DFT results

r²SCAN predicts that Ta4RuFe3 in No. 123 has a volume of 14.8 Å³/atom.
rVV10 gives C16H11N3 in No. 2 (at 1 GPa) a hole mass (harmonic mean over directions) of 1.879 m_e.
HSE06 predicts that SrSiO3 in Pm-3m (-0.5% biaxial strain in the (001) plane) (remark: doubtful) has a hole mass (harmonic mean over directions) of 0.856 m_e.
rev-vdW-DF2 gives SnPt2Se6 in C2/m (+0.5% uniaxial strain along [010]) (remark: doubtful: the gap is so narrow that the bands may be inverted) a mean electron mass of 0.38 m_e.
PBEsol gives Cu2CdTiSe4 in No. 38 a volume of 22.9 Å³/atom.
PBEsol gives β-BiFeO3 in No. 62 (at 6 GPa) (remark: not the ground state) a density of states within about 0.4 eV of the Fermi level of 0.641 states/eV per atom, a spin polarisation near the Fermi level of -59.24 % and a largest spin moment on one atom of 2.538 μB. As measured, BiFeO3 (R3c) at ambient pressure has an ordered moment of 3.75 μB (for Fe).
r²SCAN gives ordered Sc0.6In0.2Al0.2N in No. 160 (at 6 GPa) a mean electron mass of 0.49 m_e.
vdW-DF gives MnFe2Pd2Ni7 in No. 25 a density of states within about 0.4 eV of the Fermi level of 0.804 states/eV per atom, a spin polarisation near the Fermi level of -44.90 % and a largest spin moment on one atom of 3.445 μB.